First-principles data

At the phonons at Γ and the response to a field (r2SCAN) level, YNbNi<sub>2</sub>Sn<sub>2</sub> (R3m) shows a zero-frequency dielectric constant ε(0) given to AMSET of 26.7 and an effective polar optical phonon energy of 28 meV.
According to r²SCAN, the (110) surface plane of Sr<sub>3</sub>UN<sub>4</sub> (Fmm2) has a surface energy per unit area of 1.3 J/m2.
According to r2SCAN+DMFT at 600 K with a fixed double counting, Dy<sub>3</sub>Pt<sub>5</sub>Ga<sub>6</sub> (Pmmn) (remark: with mostly assumed scattering) has an electronic contribution to the thermal conductivity of the paramagnetic phase at 600 K (DMFT) of 32.4 W/(m·K).
According to r2SCAN+D4, Sb<sub>2</sub>Si<sub>2</sub>Te<sub>5</sub> (P-3m1) has a V/N of 29 Å3/atom.
At the r²SCAN level, the (110) surface plane of Pd<sub>2</sub>PtCu (Cmmm) shows a surface energy per unit area of 1.6 J/m2.
At the Boltzmann equation in r2SCAN level, ZrCuSiAs-type LaZnAsO (P4/nmm) shows a fraction of the phonon thermal conductivity carried by interband tunneling at 300 K (r2SCAN BTE) of 2.50 %, a κ<sub>L</sub> anisotropy (max/min) at 300 K from the r²SCAN phonon BTE of 2.40, a smallest eigenvalue of the κ<sub>L</sub> tensor at 300 K (r2SCAN-BTE) of 3.17 W/(m·K), a r2SCAN Boltzmann-equation mean phonon linewidth relative to frequency at 300 K of 1.96 % and an avg. lattice thermal conductivity (LTC) at 300 K with the r2SCAN meta-GGA of 6.1 W/(m·K).
At the MPB, on r2SCAN with the gap of HSE06 level, orthorhombic Ru<sub>2</sub>Si<sub>3</sub> (remark: the shortest wavelength that was tried) shows a min. wavelength for anomalous dispersion (negative β<sub>2</sub>) in a waveguide of 1264 nm.
At the r²SCAN level, the (111) surface plane of Fe<sub>5</sub>B<sub>2</sub> (C2/c) shows an E<sub>vac</sub> − E<sub>F</sub> of 4.0 eV.